Computed values

ωB97X-D3(BJ) predicts that gaseous WCl4(OiPr)2⁺ (doublet, cation of: tetrachlorodiisopropoxotungsten) (remark: the ion is at best metastable) has a highest Cl Hirshfeld spin population of 0.50 and a Hirshfeld spin population on each isopropoxo ligand of 0.00.